First-principles data

formula & symmetry & case & theory & result \\
\hline
CaInVF$_6$ & #149 & neutral H$_\text{i}$, 27-site supercell & PBEsol & largest host-atom relaxation distance 0.614 Å \\
ordered Mg$_{0.25}$Cd$_{0.25}$Zn$_{0.5}$Se & #25 & In$_\text{Mg}$, substituted fraction x = 1/4 & r2SCAN & energy of substitution 2.7 eV \\